DFT results

Compound & System & Theory & Remark & Result \\
\hline
silanol-terminated SiO2(101) in the α-cristobalite structure, α_OH = 4.9 OH/nm² (single silanols only) & reaction O-Ta(NMe2)4* + H2O → O-Ta(NMe2)3(OH)* + HNMe2 (co-reactant's ligand exchange; following O-H* + Ta(NMe2)5 → O-Ta(NMe2)4* + HNMe2; the grafted Ta is bonded to one O of the surface), 1.63 nm² cell & transition-state theory on RPBE//r2SCAN+rVV10 & r2SCAN+rVV10 missed its lab check on barriers & log10 of the rate of crossing the barrier in s⁻¹ (from the gas at 1 Torr, per free site, 100 °C) -2.0; log10 of the rate of crossing the barrier in s⁻¹ (from the gas at 1 Torr, per free site, 200 °C) -1.2; log10 of the rate of crossing the barrier in s⁻¹ (from the gas at 1 Torr, per free site, 300 °C) -0.7; log10 of the rate of crossing the barrier in s⁻¹ (from the gas at 1 Torr, per free site, 400 °C) -0.4; log10 of the rate constant of crossing the barrier in s⁻¹ (from the adsorbed state, 100 °C) 5.2; log10 of the rate constant of crossing the barrier in s⁻¹ (from the adsorbed state, 200 °C) 6.7 \\
Cl-covered Si(001)-2×1, strained by −1.5% in its plane & reaction SiH4(g) + Cl* → H* + SiH3Cl(g) (exchange with a surface group; the two bonds swap partners) at a surface Si atom, 2.29 nm² cell & transition-state theory on HSE06-D3(BJ)//r2SCAN+rVV10 & not checked against measurements & log10 of the rate of crossing the barrier in s⁻¹ (from the gas at 1 Torr, per free site, 400 °C) -8.1; log10 of the rate of crossing the barrier in s⁻¹ (from the gas at 1 Torr, per free site, 600 °C) -5.5; log10 of the rate of crossing the barrier in s⁻¹ (from the gas at 1 Torr, per free site, 800 °C) -3.9; log10 of the rate of crossing the barrier in s⁻¹ (from the gas at 1 Torr, per free site, 1000 °C) -2.7 \\